* tetragonal BaSrFe2O6 (space group P4/mmm), +4.5% [001]/[100] shear strain: vdW-DF (remark: doubtful) spin polarisation near the Fermi level -24.63 %
* tetragonal CeSeF (space group P4/nmm), lattice fixed to that of CeSF: GGA-PBEsol spin polarisation near the Fermi level 94.90 %, maximum atom-resolved spin moment 0.852 μ_B
* tetragonal Fe6PtPdAg2 (space group P4mm), lattice fixed to that of Fe6PtPdNi2: HSE (remark: doubtful) spin polarisation near the Fermi level -44.87 %
* tetragonal Co2Pb3 (space group P-4c2): GGA-PBEsol spin polarisation near the Fermi level -21.93 %, maximum atom-resolved spin moment 0.814 μ_B
* monoclinic Sr2IrInO6 (space group C2/m): GGA-PBEsol (remark: doubtful) spin polarisation near the Fermi level -74.48 %
* Nb2WVS8 (space group Pmm2): HSE06+D3(BJ) (remark: doubtful) spin polarisation near the Fermi level -17.56 %
* hexagonal VSe (space group P6_3/mmc): r²SCAN (remark: not the ground state) spin polarisation near the Fermi level 36.02 %, maximum atom-resolved spin moment 2.716 μ_B
* hexagonal MoReS4 (space group P-6m2): vdW-DF-cx spin polarisation near the Fermi level 10.86 %, maximum atom-resolved spin moment 0.280 μ_B
* rhombohedral EuCa6 (space group R-3), +2.4% biaxial strain parallel to (0001): GGA-PBEsol spin polarisation near the Fermi level 12.15 %, maximum atom-resolved spin moment 7.146 μ_B, energy relative to the unstrained structure 6.230 meV atom⁻¹, avg. in-plane stress (+ = tension) 0.954 GPa
* tetragonal RhNi5Cu4 (space group P4/mmm): r²SCAN (remark: doubtful) spin polarisation near the Fermi level -55.81 %
* MoNi7 (space group Fm-3m), -3% biaxial strain in the (001) plane: GGA-PBEsol spin polarisation near the Fermi level -22.67 %, maximum atom-resolved spin moment 0.550 μ_B, energy relative to the unstrained structure 19.72 meV atom⁻¹, avg. in-plane stress (+ = tension) -10.02 GPa
* tetragonal Sr2LuRuO6 (space group P4/mmm): LAK (remark: not the ground state; doubtful) spin polarisation near the Fermi level 9.62 %
* tetragonal PtFe6Ni7 (space group P4/mmm), external pressure of 4.5 GPa: GGA-PBEsol spin polarisation near the Fermi level -27.77 %, maximum atom-resolved spin moment 2.569 μ_B
* RhAgP2O8 (space group C2/m), +3% biaxial strain in the (001) plane: r²SCAN spin polarisation near the Fermi level -21.58 %, maximum atom-resolved spin moment 0.442 μ_B, avg. in-plane stress (+ = tension) 5.163 GPa
* tetragonal Ag2Cu2O3 (space group I4_1/amd), external pressure of 6 GPa: r²SCAN spin polarisation near the Fermi level 10.24 %
* trigonal Zr3VS3Se5 (space group P3m1): rev-vdW-DF2 spin polarisation near the Fermi level 4.13 %, maximum atom-resolved spin moment 1.203 μ_B
* ZrVS2Se2 (space group P-3m1), -2% biaxial strain in the (0001) plane: rev-vdW-DF2 spin polarisation near the Fermi level 16.67 %, maximum atom-resolved spin moment 0.885 μ_B, energy relative to the unstrained structure 7.213 meV atom⁻¹, avg. in-plane stress (+ = tension) -2.619 GPa
* tetragonal SrCoCdGa2 (space group P4/mmm), lattice fixed to that of SrCoZnGa2: r²SCAN spin polarisation near the Fermi level 51.86 %, maximum atom-resolved spin moment 0.822 μ_B
* tetragonal CaNiO2 (space group P4/mmm), external pressure of 12 GPa: GGA-PBEsol (remark: doubtful) spin polarisation near the Fermi level -43.72 %
* rhombohedral BaRhF6 (space group R-3m): AM05 (remark: doubtful: the smearing may have much effect on the result) spin polarisation near the Fermi level -91.47 %, maximum atom-resolved spin moment 0.591 μ_B
* Mn5V3 (space group Cmmm): GGA-PBEsol spin polarisation near the Fermi level 58.49 %, maximum atom-resolved spin moment 1.732 μ_B
* CaCo2Ge2 (space group I4/mmm), on the lattice of CaCo2Sn2: r2SCAN+rVV10 spin polarisation near the Fermi level -13.76 %, maximum atom-resolved spin moment 0.757 μ_B
* rhombohedral DyInCu3Au (space group R3m): GAM spin polarisation near the Fermi level -85.57 %, maximum atom-resolved spin moment 4.496 μ_B
* hexagonal RbTiBr3 (space group P6_3/mmc), -2.4% biaxial strain in (11-20), no Poisson relaxation: r²SCAN (remark: doubtful) spin polarisation near the Fermi level 78.46 %